DFT results

(0001)-oriented wurtzite-type Zn0.67Mg0.33O between Ti-terminated TiB2(0001) electrodes at zero bias, N = 8 cation planes, zigzag-chain ordering of the minority cation, TiB2 (AlB2 type) strained to the film, monodomain | r²SCAN+rVV10 (remark: not checked against measurements; the electrode is strained by up to 7.3%; an interface reacted; carriers spilled into the film in r2SCAN+rVV10, so barriers and fields reflect a pinned band edge, not the interface) | out-of-plane polarization change ΔP_z from the layered hexagonal phase to the film-center structure at zero field 87.3 μC cm⁻² | D at the film center 90.8 μC cm⁻²